Calculated properties

lanthanum zirconate in Fd3̄m, No. 227, +1.2% biaxial strain parallel to (111)
functional: r2SCAN
remark: doubtful
hole conductivity effective mass (directional harmonic mean): 0.831 m_e

Br1 Mg1 O6 Tl1 in P312, No. 149, using the MgTlO₆I cell parameters
functional: PBEsol
stiffness matrix element C33: 138.4 GPa
stiffness matrix element C44: 17.75 GPa
Poisson's ratio (Voigt–Reuss–Hill average): 0.333
v_L (polycrystal): 4.666 km s⁻¹
polycrystalline transverse sound velocity: 2.335 km s⁻¹
Debye temperature from elastic constants: 338.9 K

Hf1 Li1 Nb1 O6 Sr1 in F4̄3m, No. 216
functional: SOGGA11
Poisson's ratio (Voigt–Reuss–Hill average): 0.266
v_L (polycrystal): 7.127 km s⁻¹
polycrystalline transverse sound velocity: 4.022 km s⁻¹
Debye temperature from elastic constants: 563.4 K

Ga1 Li1 Pt1 Zr1 in F4̄3m, No. 216
functional: HSE06
electron effective mass: 1.48 m_e